Simulation summary

Compound; Space group; Functional; Average Nb Bader charge [e]; Average W Bader charge [e]; Average Mo Bader charge [e]
NbWMo2; Fm-3m; r2SCAN; 0.75; -0.31; -0.22